Computed values

Cl_Si at the coincidence-site-lattice interface between Si-terminated NiSi2(111) and N-terminated TiN(111), solute coverage 1 atom per 0.88 nm², 7:12 coincidence cell, 10.9° rotation, TiN strained -2.8% and -2.8% by RPBE (remark: not checked against measurements; an idealized interface, with no sites tried inside the TiN; the solute relaxes over 1 Å off that site) → segregation energy from a substitutional site in bulk NiSi2 (negative if bound) (most stable site) -1.59 eV